Calculated properties

SrPbRu2O6 (Pmma), Pmma-type order, 67% pairs of dissimilar atoms
functional: HSE06
calculated electronic band gap: 0.00 eV